Calculations on Nb-site Cr (Cr_Nb) in ordered Ta0.75Nb0.25W (space group Pmmm, #47) (1 in every 4 substituted) with vdW-DF-cx yield a D(E) averaged from about 0.4 eV below to about 0.4 eV above EF of 0.696 states/eV per atom.

With DFT-PBEsol, we obtain for Co2ZnSn4 (space group R-3m) a D(E) averaged from about 0.4 eV below to about 0.4 eV above EF of 0.566 states/eV per atom.

Calculations on Pt6Rh2Ru (space group C2/m, #12) with DFT-r2SCAN yield a unit-cell parameter a of 8.707 Å, a cell parameter along the b axis of 3.893 Å, a lattice parameter c of 8.247 Å, a mass per unit volume of 18.51 g cm⁻³, a ⟨dNN⟩ of 2.730 Å and a β (conventional cell) of 108.5 deg.

Calculations on GaTi3 (space group Pmmn, #59) with DFT-HSE06 yield a calculated energy gap of 0.0 eV.

With SG4, we obtain for Si substituting for Ge in Cu2CdGeS4 (space group I-42m) (1 in 4) a calculated largest energy gap near the Fermi level of 0.599 eV and a calculated energy gap between occupied and unoccupied states of 0.599 eV. When undoped Cu2CdGeS4 (wurtz-stannite, Pmn21) is measured, the band gap is 2.0 eV (300 K, average or recommended value).

Calculations on a sheet of UO2F2 (space group R-3m) (2 layers) with DFT-r2SCAN yield an orientationally averaged effective hole mass (harmonic average) of 4.692 m0.

With DFT-HSE06, we obtain for BiIn2LaO6 (space group Pmn21, #31) a mass per unit volume of 8.073 g cm⁻³, a ⟨dNN⟩ of 2.183 Å, a unit-cell parameter a of 8.191 Å, a cell parameter along the b axis of 6.003 Å, a lattice parameter c of 5.635 Å and an avg. distance from Bi to its 8 NNs of 2.610 Å.

With DFT-HSE06, we obtain for the (100) surface of Cd3Se2Te (space group Imm2, #44) (t_film = 13.2 Å) a calculated minimum direct band gap of 1.969 eV.